DFT results

- amorphous SiO2 with 4.1 OH per nm², reaction OH* + phenol → OPh* + H2O, 1.45 nm² cell, gas at 10 Pa: transition-state theory on rev-vdW-DF2//r²SCAN+rVV10 (remark: this method missed its lab check on sticking probabilities; one patch of a glass that a learned potential made; the adsorbed and transition states count from slightly different forms of the surface; the slab has a lower form) activation energy for reaction out of the adsorbed state from the Arrhenius equation at 250 °C 1.34 eV, log k (base 10, k in s⁻¹) for the surface reaction from the adsorbed state at 250 °C 0.3